Simulation summary

r²SCAN-D4/SMD//B3LYP-D4 with 12 explicit outer waters run on reaction [Fe(H2O)6]³⁺ + Cl⁻ ⇌ [FeCl(H2O)5]²⁺ + H2O in aqueous solution (remark: the same calculation in ωB97M-V/SMD missed its lab check; the method's mean absolute error on like measurements is 1.9 log units) finished: base-10 logarithm of the binding constant K at 25 °C = 0.8